DFT results

At the RPBE on r²SCAN geometries level, an V atom inserted into amorphous Ni60Nb40 (initially placed in the largest voids and relaxed, averaged over sites) (remark: not checked against measurements; a learned potential made the glass) shows a solution energy (against bulk V) of 0.61 eV and a solution energy at the easiest hop's saddle (against bulk V) of 1.78 eV. At the RPBE on r²SCAN geometries level, Au on C's site in Ti3SiC2 in P63/mmc (remark: not checked against measurements) shows a solution energy (against bulk Au and diamond) of 5.42 eV. At the PBEsol on r²SCAN geometries level, Cr at the Nb position in NbSi2 in P6_222 (Δμ_i ≤ 0 and vacancy E_f ≥ 0 as the only bounds on the rich limits, no limits from other compounds) (remark: not checked against measurements) shows a solution energy (Nb-rich, Cr from bulk Cr) of 1.29 eV and a solution energy (Si-rich, Cr from bulk Cr) of -0.69 eV. At the r²SCAN level, Ni at the Ta position in TaN in P-62m (most stable of the symmetry-inequivalent sites) (remark: not checked against measurements; may not be converged with the cell's size) shows a solution energy (against bulk Ni and bulk Ta) of 3.23 eV. According to r²SCAN, C trapped at a vacancy of Ir in IrO2 in P42/mnm (C next to 3 O, including the vacancy's formation, C taken from CH4 with release of H2, removed Ir referred to the pure element) (remark: not checked against measurements) has a solution energy (without zero-point energy) of 3.80 eV and a solution energy (with zero-point energy) of 3.32 eV. At the r²SCAN+rVV10 on rescaled r²SCAN geometries level, the bound O–vacancy pair, with the vacancy on the C site, in Ti2CN in I4_1/amd (O coordinated by 6 Ti, one N_C antisite, vacancy formation included, O from H2O releasing H2, removed C referenced to elemental C) (remark: not checked against measurements) shows a solution energy (without zero-point energy) of -1.28 eV and a solution energy (with zero-point energy from r2SCAN) of -1.51 eV. At the rev-vdW-DF2 on r²SCAN+rVV10 geometries level, one He atom in glassy MgSiO3 (most stable location in one simulation box, center-to-nearest-atom distance in undisturbed glass: 2.64 Å, shortest contact: He···O 2.67 Å) (remark: not checked against measurements; a learned potential made the glass) shows a solution energy (from the free gas, negative if bound) of 0.04 eV. According to PBEsol on r²SCAN geometries, Na on Al's site in NbAl3 in I4/mmm (the lowest of the inequivalent sites, rich limits set by the pure elements or spontaneous vacancies, ignoring other compounds) (remark: not checked against measurements) has a solution energy (Nb-rich, Na from bulk Na) of 2.01 eV and a solution energy (Al-rich, Na from bulk Na) of 2.57 eV.